With r2SCAN+DMFT at 600 K with no U on the anions, paramagnetic, from the conductivity under 0.5 eV, we obtain for MgTaN2 in R-3m a plasma energy from the DMFT conductivity integrated up to 0.5 eV of 5.24 eV.
Calculations on MgCdSn2P4 in I-4 (temperature: 600, bands: hse06, carriers: electrons, doping: 19) with strained cells' stresses (r2SCAN+rVV10) yield a longitudinal modulus used as AMSET input of 106 GPa.
Calculations on the (401) surface of Sc8RuAg2 in C2/m with DFT-r2SCAN yield an E_surf of 1.28 J/m2.
Calculations on Ni2Mn3O8 in C2/m with Boltzmann equation in r2SCAN+U+rVV10 yield an off-diagonal share of the phonon thermal conductivity at 300 K in an r2SCAN+U BTE calculation of 1.00 % and a mean relative phonon linewidth at 300 K (BTE, r2SCAN+U) of 0.80 %.
Calculations on CuAl2Se4 in I-42m with linear response in r2SCAN yield an electron-phonon coupling strength of 0.259.
With DFT-HSE06, we obtain for Sr2V3O9 in Cc a calculated smallest direct band-gap energy E_g,dir of 3.15 eV.
Calculations on Lu2ZrO5 in C2/m with DFT-r2SCAN yield an electronic contribution to the dielectric constant from r2SCAN of 4.22.
With Boltzmann equation in the hybrid HSE06, we obtain for KCuTe2 in P2_1/c (temperature: 300) a directionally averaged HSE06 κ_L at 300 K of 0.80 W/(m·K), a HSE06 Boltzmann-transport lattice thermal conductivity κ_l along the poorest-conducting direction at 300 K of 0.35 W/(m·K), a ratio of maximum to minimum directional lattice thermal conductivity at 300 K from the Boltzmann transport equation with HSE06 of 2.81, a mean ratio of phonon linewidth to phonon frequency at 300 K from the Boltzmann equation with HSE06 force constants of 3.85 % and a relative weight of the Wigner coherence term in κ_lat at 300 K (BTE with the HSE06 hybrid functional) of 10.75 %.
Calculations on Gd3CuO6 in P-1 with r2SCANh yield a r2SCANh band gap of 1.77 eV and a minimum direct gap minus fundamental gap from r2SCANh of 0.34 eV.
Calculations on Fe3Co in P4/mmm with r2SCAN+DMFT at 600 K with a fixed double counting yield a relative change in resistivity for a tenfold reduction in the assumed scattering rate of 11 %, a thermoelectric power factor S²σ of the paramagnetic phase at 600 K from DMFT of 0.0 μW/(cm K²) and an electronic contribution to the thermal conductivity of the paramagnetic phase at 600 K (DMFT) of 20.6 W/(m·K).
With r2SCAN+rVV10, we obtain for the (20-1) KLiZnO2 surface in C2/m an E_surf of 0.58 J/m2.
With r2SCAN+U, we obtain for MnCr2O8 in P-3 a heat of formation of -1.58 eV per atom.
With r2SCAN with independent particles and HSE06's gap, where absorption reaches 1 per μm, we obtain for chalcopyrite LiInSe2 in I-42d a photon energy at which the absorption coefficient reaches 1 μm⁻¹ of 2.65 eV.
With AMSET without the carriers' screening of phonons (r2SCAN's bands fitted to HSE06's, with spin-orbit coupling), we obtain for NaBeSb in P6_3/mmc (temperature: 900, bands: hse06, carriers: electrons, doping: 19) a μ_n at 900 K from AMSET of 16 cm² V⁻¹ s⁻¹, an electron drift mobility along the second-best axis at T = 900 K from AMSET of 13 cm² V⁻¹ s⁻¹, a fraction of electron scattering due to polar phonons in the pure crystal at 900 K of 80 %, an electron POP scattering rate at 900 K (undoped crystal) of 175.4 per ps, an AMSET carrier mobility at an n-type doping level of 10¹⁹ cm⁻³ and T = 900 K of 14 cm² V⁻¹ s⁻¹ and an electrical conductivity σ calculated with AMSET for 10¹⁹ cm⁻³ electron doping at 900 K of 23 S/cm.
With DFT-HSE06, we obtain for AgZnGaS3 in C222 a calculated smallest direct band-gap energy E_g,dir of 2.08 eV.
Calculations on γ-Ge3N4 in Fd-3m with DFT-r2SCAN yield a mean atomic volume of 9.9 A^3/atom.